DFT results

According to r²SCAN+rVV10, Na (110)/YF3 (001) (remark: this method failed a lab check: a work of adhesion's change between two substrates) has a work of separation of 0.55 J/m², a work of adhesion (at most twice the metal's surface energy) of 0.53 J/m² and a contact angle of 0 degrees. According to r²SCAN+rVV10, Rh(111) on MgTiO3(10−14) (ilmenite structure) (remark: this method failed a lab check: a work of adhesion's change between two substrates) has a work of separation of 1.17 J/m², a work of adhesion (at most twice the metal's surface energy) of 1.17 J/m² and a contact angle of 124 degrees. At the r²SCAN+rVV10 with HSE06 band edges level, Pb (111)/BaF2 (111) shows an electron barrier of 3.52 eV. According to r²SCAN+rVV10 with HSE06 band edges, the hexagonal BN (0001)/cubic ZnS (110) heterojunction has a valence offset (film less substrate) of -0.06 eV and a conduction offset (film less substrate) of 2.06 eV.